Simulation summary

Task: estimate the DFT (PBEsol) result for a (100)-oriented surface of LaPtAuAl2 in P4/nmm, no. 129 (6.6 Å thick).
Answer: surface energy 1.35 J/m2

Task: estimate the PET-OMat-S (machine-learned potential) result for CsVAs2S7 in C2, no. 5.
Answer: volume 29.4 Å³/atom